{"compound": "ScAl", "space_group": "Pm-3m", "system": "Cr diffusing by the vacancy mechanism, on Al's site, paired with a vacancy of Al", "method": "optB86b-vdW on r2SCAN geometries", "m_Cr, lowest-energy state [Bohr magnetons]": 2.00}